First-principles data

Formula & Symmetry & Case & Theory & Nanoparticle formation energy ΔEf at a size of 5 nm, using slab models relaxed only with a machine-learned interatomic potential [eV/atom] \\
\hline
K4MgWN4 & I222 & - & r2SCAN, with faces that a learned potential relaxed and DFT didn't & -0.425 \\
tetragonal Nb₅Ge₃ & - & face: (0 0 1) & r2SCAN, with faces that a learned potential relaxed and DFT didn't & -0.233 \\
GaZn₂AgSe₄ & I-42m, No. 121 & face: (1 1 2) & r2SCAN+rVV10, with faces that a learned potential relaxed and DFT didn't & -0.562 \\
WGa₂N₄ & Fd-3m, No. 227 & - & r2SCAN, with faces that a learned potential relaxed and DFT didn't & -0.205 \\
spinel GaV2O4 & Fd-3m & - & PBEsol, with faces that a learned potential relaxed and DFT didn't & -1.956 \\
Fe₃CaB₂ & P6/mmm, No. 191 & - & r2SCAN, with faces that a learned potential relaxed and DFT didn't & 0.055 \\
Ta5WSb2 & P4/mmm & face: (0 0 1) & r2SCAN, with faces that a learned potential relaxed and DFT didn't & 0.289 \\
AlCa₃As₃ & Pnma, No. 62 & - & r2SCAN, with faces that a learned potential relaxed and DFT didn't & -1.100 \\
InSn3 & I-42d & face: (0 0 1) & r2SCAN+rVV10, with faces that a learned potential relaxed and DFT didn't & 0.216 \\
CoAuO2 & P63/mmc & face: (0 0 1) & r2SCAN, with faces that a learned potential relaxed and DFT didn't & -0.780 \\
Mg₆B₁₄O₂₉PCl & F23, No. 196 & - & r2SCAN, with faces that a learned potential relaxed and DFT didn't & -2.609 \\
Ti₂₉O₁₄N₂₁ & R-3, No. 148 & - & r2SCAN, with faces that a learned potential relaxed and DFT didn't & -2.236 \\